1. CuCl in its bulk form [F-43m], etch reaction CuCl(s) + 2 PMe3(g) → CuCl(PMe3)2(g): RPBE//r²SCAN+rVV10 (remark: only r2SCAN+rVV10 has a lab check's verdict) overall reaction energy per atom removed -1.18 eV
2. a Ga dangling bond (backed by two As and one O) near the interface of Al2O3 on cation-terminated In0.5Ga0.5As(001), 0.5 Å into the In0.5Ga0.5As from interface 1, the upper cation-terminated (001) face of In0.5Ga0.5As against Al2O3, total charge 0, reaction: Ga-H + H2O → Ga-OH + H2: r²SCAN + harmonic transition-state theory (remark: one path at one site in one model; only H's modes are counted, with one too many at the saddle; no tunnelling; not checked against measurements) kinetic isotope effect on the forward rate, hydrogen over deuterium (at 125 °C) 1.7, kinetic isotope effect on the forward rate, hydrogen over deuterium (at 400 °C) 1.2
3. gas-phase protonolysis Rh(Me-amd)(CO)2 + HCOOH → Rh(HCOO)(CO)2 + HMe-amd, HMe-amd: N,N'-dimethylacetamidine, Me-amd: N,N'-dimethylacetamidinate: ωB97M-V//ωB97X-D3(BJ) (remark: this method missed its lab check on transition metals' reaction enthalpies) Gibbs energy of reaction at 100 °C and 1 bar 6.5 kJ/mol, Gibbs energy of reaction at 200 °C and 1 bar 4.4 kJ/mol, Gibbs energy of reaction at 300 °C and 1 bar 2.2 kJ/mol, Gibbs energy of reaction at 400 °C and 1 bar -0.2 kJ/mol
4. amorphous 3:2:1 indium-gallium-zinc oxide, mean spectrum of 8 random O atoms, pristine structure from quench run 2, 1 eV line broadening, absolute energy scale set by the measured peak of ZnO: r²SCAN with a full core hole (remark: such values missed their lab check; a learned potential made the glass) onset of the O K-edge absorption (where the cross-section reaches 0.25 Mb) 531.67 eV, centroid of the O K-edge absorption (over 528 to 548 eV) 538.39 eV, peak energy of the O K-edge absorption (1st of 2 peaks) 534.1 eV, peak energy of the O K-edge absorption (2nd of 2 peaks) 538.1 eV
5. amorphous indium-zinc oxide (5:1 In:Zn), O atom (bonded to 4 In at 2.17 to 2.22 Å), no defects, quench #6: HSE06 on r²SCAN geometries (remark: such values missed their lab check; a learned potential made the glass) quadrupole coupling C_Q of ¹⁷O -1.62 MHz
6. Si3N4 on the polar planes of GaN, Ga atom (bonded to 3 N at 1.87 to 1.89 Å and 1 H at 1.95 Å; bonded to the added H; 3.3 Å into the GaN from the interface at the N face (000-1) of GaN) at interstitial H (charge +1; 5.2 Å into the GaN from the interface at the N face (000-1) of GaN) in a stack: HSE06 ΔSCF (remark: atoms' shifts narrowly missed their lab check; one small model of the interface) core-level Ga 2p binding-energy shift (relative to the mean line inside the GaN without the defect) 1.35 eV
7. AlN(10-10) surface with each top-layer Al capped by one OH and each top-layer N by one H, band of the symmetric Hf-N stretch of N bonded to two C and Hf (mixed with the rock of CH3 bonded to N; symmetric N-C stretch of CH3 bonded to N; one mode per cell) at the reacting site after the step O-H* + Hf(NMe2)4 → O-Hf(NMe2)3* + HNMe2, 0.9 nm² per periodic cell: rev-vdW-DF2 (remark: the product may have lower forms) harmonic wavenumber 514 cm-1
8. AlCl3(ad) → AlCl2(ad) + Cl(ad) on NiAl(110) (Al/Ni-terminated) with dmap precoverage 2.4 nm⁻², 1.64 nm² cell, dmap: 1-dimethylamino-2-propoxide: optB88-vdW//rev-vdW-DF2 (remark: the same calculation in rev-vdW-DF2 missed its lab check on clean surfaces' barriers; the layer has a lower arrangement that the search missed; the saddle has no imaginary mode on a rigid slab; the layer rearranges into a higher form than its reference, and a lower one may exist; the clean surface's cell may differ in width) energy of the transition state less that on the clean surface, both relative to the gas -0.80 eV
9. amorphous 5:1:6 indium-gallium-zinc oxide, O atom (bonded to 1 In and 2 Zn; 2.84 Å from the defect) at an O vacancy with one H 2.7 Å away (charge -1; as H on metal; the missing O was bonded to 1 In and 3 Zn; the metals nearest to the vacant site are Zn at 1.6 Å, Zn at 1.8 Å, In at 2.0 Å, Zn at 2.2 Å and Zn at 3.1 Å): HSE06 on r²SCAN geometries (remark: such values missed their lab check; a learned potential made the glass; it may ionize in a larger cell; metals trap two of the electrons, and in HSE06 such forms are almost never as stable as charge +1) quadrupole coupling C_Q of ¹⁷O -3.52 MHz
10. gas-phase oxidative addition of CH3OH to IrCl3 to form IrH(CH3O)Cl3: PW6B95-D3(BJ)//ωB97X-D3(BJ) (remark: the same calculation in ωB97M-V missed its lab check on activation energies; strong spin-orbit coupling is left out) activation enthalpy at 298 K (from separated reactants, triplet path) 47.3 kJ/mol
11. a-InGaZnO4, O atom (bonded to 2 In and 1 Ga; 3.34 Å from the defect) at an O vacancy with one H 3.4 Å away (charge -1; as H on metal; the missing O was bonded to 3 In and 1 Ga; the metals nearest to the vacant site are Ga at 1.5 Å, Zn at 1.9 Å, Ga at 2.2 Å, Zn at 3.2 Å and Ga at 3.3 Å): r2SCAN (remark: such values missed their lab check; a learned potential made the glass; metals trap two of the electrons, and in HSE06 such forms are almost never as stable as charge +1) quadrupole coupling C_Q of ¹⁷O 5.37 MHz, field-gradient asymmetry η 0.52
12. (0001) face of beta-Si3N4 carrying 6.0 NH2 and 6.0 NH groups per square nanometer, etch step (*N)2(*NH)SiF + HF(g) + H2O(g) → (*N)2SiF2···*NH2 + H2O(g) (HF adding across the Si-N back bond (to *NH), with H2O as the proton's relay; biaxially strained by -4%), A_cell = 1.38 nm²: r²SCAN+rVV10 (remark: other bonds change too) zero-point correction to the activation barrier (from the adsorbed state) 0.03 eV, zero-point correction to the transition-state energy (relative to the separated reactants) 0.17 eV, zero-point correction to the reaction energy (from the separated reactants to the separated products) 0.14 eV
13. amorphous indium-gallium oxide (2:1 In:Ga), O atom (bonded to 3 Ga; 3.92 Å from the defect) at interstitial H (charge -1; as H on metal; nearest metals In at 1.7 Å, In at 2.7 Å, In at 2.9 Å, In at 3.3 Å and In at 3.4 Å): r2SCAN (remark: not checked against measurements; a learned potential made the glass; usually not the lowest form at this charge; includes a lasting rearrangement of the glass; without the cell's charged background, about 0.2 eV higher per unit of positive charge; with the core hole its sign may differ) initial-state O 1s binding-energy shift (relative to its element's mean in the defect-free film) 0.16 eV, initial-state O 1s binding-energy shift (relative to the same atom without the defect) -0.30 eV
14. amorphous 1:1:2 indium-gallium-zinc oxide, Zn atom (neighbours O at 1.92, 2.12 and 2.13 Å; H at 1.72 Å; nearest metal Zn at 2.97 Å; 1.72 Å from the defect) at an O vacancy with one H 4.3 Å away (charge -1; as H on metal; the missing O was bonded to 2 In and 2 Zn; the metals nearest to the vacant site are In at 1.7 Å, Zn at 1.9 Å, Zn at 2.0 Å, Zn at 2.6 Å and Zn at 3.3 Å): r²SCAN ΔSCF (remark: not checked against measurements; a learned potential made the glass; it may ionize in a larger cell; metals trap two of the electrons, and in HSE06 such forms are almost never as stable as charge +1; includes a lasting rearrangement of the glass; without the cell's charged background, about 0.2 eV higher per unit of positive charge) core-level Zn 2p binding-energy shift (relative to its element's mean in the defect-free film) -0.14 eV
15. CO* → C* + O* at the Si-terminated NbSi2(10-12) surface covered beforehand by 13.7 Si per square nanometre, slab cell with a surface area of 1.53 nm²: rev-vdW-DF2 (remark: the layer has a lower arrangement that the search missed; the surface itself rearranges) C-O distance in the transition state (breaking bond) 2.15 Å, magnitude of the transition state's imaginary frequency (rigid slab) 266 cm-1, net Bader charge on the adsorbate in the transition state -3.40 e, zero-point correction to the forward barrier -0.04 eV
16. NiSi2 [Fm-3m], manganese at the nickel position (MnNi), chemical potentials bounded by the elemental phases or spontaneous vacancy formation, competing compounds not considered: RPBE on r²SCAN geometries (remark: not checked against measurements) solution energy (Ni-rich, Mn from bulk Mn) -0.21 eV, solution energy (Si-rich, Mn from bulk Mn) -1.15 eV
17. bare RuAl(110), C atom (bonded to 3 C, and to Ru of the surface) of intact adsorbed (2,4-dimethylpentadienyl)(ethylcyclopentadienyl)ruthenium, coverage 1.00 per nm²: RPBE ΔSCF on r²SCAN+rVV10 geometries (remark: not checked against measurements; partly dissociated, with a bond stretched by over 18%) core-level C 1s binding-energy shift (relative to C bonded to 3 C and Ru in gaseous Ru(EtCp)(dmpd), 1.43, 1.43, 1.51 and 2.15 Å from its heavy neighbours, after adding the adsorbate-free surface's work function) -0.87 eV
18. hexagonal La2O3 [P-3m1], oxygen–oxygen complex (O(i)–O(i)), charge -2, at a 6-fold site of O, C1 symmetry, local vibrational mode: the highest of 6, mainly a stretch of O-O: r2SCAN (remark: its lab check passed, but had no case like this) isotope shift of the harmonic wavenumber (¹⁸O in place of ¹⁶O at both of the defect's O) -25.5 cm-1, isotope shift of the harmonic wavenumber (¹⁸O in place of ¹⁶O at an O 1.46 Å from the defect's O) -26.4 cm-1
19. clean (111) surface of platinum, surface Pt atom (bonded to 9 Pt, and to N of the adsorbate; level with the adsorbate-free surface's top heavy atom; one of 3 alike) beside the adsorbed product of the step N2H4 → NHNH2* + H* (N2H4 dissociates at a bond to H), areal coverage of 0.94 per square nanometer: RPBE ΔSCF on r²SCAN+rVV10 geometries (remark: the program warned about the relaxation's electronic state; the product may have lower forms) core-level Pt 4f7/2 binding energy (from the Fermi level, calibrated to one measured line) 71.31 eV, core-level Pt 4f7/2 binding-energy shift (relative to the substrate's own line) 0.25 eV
20. α-Al2O3 [R-3c], Y on Al's site next to a vacancy of O, net spin 1 μB at charge -1 and 0 μB at charge -2: DD-r²SCAN + one-dimensional multiphonon theory with HSE06 coupling (remark: the spin is unsure; a lower electronic state was found; such values missed their lab check badly, and real capture can be far faster) direct multiphonon capture cross-section at 300 K (electron capture at charge -1) 2.1e-18 cm²
21. cubic Y2O3 [Ia-3], Sb on Y's site, charge +1, spin 1/2, on the Y site with 6 O at a mean 2.28 Å, about C3 symmetry, nucleus: Y with 6 O at 2.27 to 2.31 Å, 5.3 Å from the atom with the most spin, mean of 3 alike: HSE06 (remark: this charge is never the stable one; the isotropic part lacks core polarization) isotropic ⁸⁹Y hyperfine coupling a -1.22 MHz, axial ⁸⁹Y hyperfine coupling b (A∥ = a + 2b) -0.05 MHz
22. GaN, vacancy–arsenic complex (VN–AsN), net magnetization 1 μB (q = +2), 0 μB (q = +1): DD-r²SCAN (remark: one charge is never the lowest (negative U); such values missed their lab check) relaxation energy (charge +2, from the geometry of charge +1) 0.65 eV, Huang Rhys factor (charge +2, from the geometry of charge +1) 26, effective phonon energy (charge +2, along the +2/+1 configuration coordinate) 21 meV, relaxation energy (charge +1, from the geometry of charge +2) 0.83 eV, Huang Rhys factor (charge +1, from the geometry of charge +2) 29, effective phonon energy (charge +1, along the +2/+1 configuration coordinate) 25 meV
23. IrAl [Pm-3m], Au migration by the vacancy mechanism, on Al's site, paired with a vacancy of Al: RPBE on r²SCAN geometries (remark: not checked against measurements; may not be converged with the cell's size) solute-vacancy binding energy (positive if they attract) -0.21 eV
24. hydroxylated anatase TiO2(001), with 4.7 terminal OH per nm², C atom (in C4H10AlO; bonded to 3 H and Al) of the adsorbed product of the step O-H* + AlMe2(OiPr) → O-AlMe(OiPr)* + CH4, coverage 0.78 per nm²: PBEsol ΔSCF on r²SCAN+rVV10 geometries (remark: not checked against measurements; the real surface's full reconstruction is left out; the product may have lower forms) core-level C 1s binding-energy shift (relative to C bonded to 3 H and Al in gaseous AlMe2(OiPr)) -0.96 eV